Simulation summary

When the reaction Ge-O-H* + Sn(NMe2)4 → Ge-O-Sn(NMe2)3* + HNMe2 (next cycle's ligand exchange; following O-H* + GeCl4 → O-GeCl3* + HCl and then O-GeCl3* + H2O → O-GeCl2(OH)* + HCl and then O-GeCl2(OH)* + H2O → O-GeCl(OH)2* + HCl and then O-GeCl(OH)2* + H2O → O-Ge(OH)3* + HCl; the grafted Ge is bonded to one O of the surface) on α-cristobalite SiO2(101) with a single-silanol surface concentration of 4.9 × 10¹⁴ cm⁻² (cell area 1.63 nm²) is calculated with r2SCAN+rVV10 (remark: not checked against measurements), the ΔE_ads of the pre-reaction complex (negative when bound) is -1.65 eV, the reaction energy with reactants and products at infinite separation is -1.16 eV, the ΔE from infinitely separated reactants to infinitely separated products for the best of the sites tested is -1.44 eV, the ΔE (separated reactants → adsorbed products, before desorption) is -2.07 eV and the desorption energy of the gas-phase product is 0.91 eV.
We ran r2SCAN+rVV10 on the etch step (*Ge)(*GeF)2GeF + MeOH(g) → (*Ge)(*GeF)2Ge(OCH3) + HF(g) (MeOH replacing F) on mono-F-terminated Ge(110), one F per top-layer Ge (1.36 nm² supercell) (remark: not checked against measurements) and found that its ΔE_ads before reaction (negative if bound) is -0.77 eV, its ΔE (separated reactants → separated products) is -0.05 eV, its reaction energy before product desorption, relative to the separated reactants is -0.49 eV and its product desorption energy is 0.44 eV.